Q: What does ωB97M-V//ωB97X-D3(BJ) give for gaseous TeH(NHtBu) (name: (tert-butylamido)hydridotellurium)?
A: The Te 5p share of the orbital emptied by vertical ionization is 96 % and the root-mean-square radius of the orbital emptied by vertical ionization is 1.6 Å.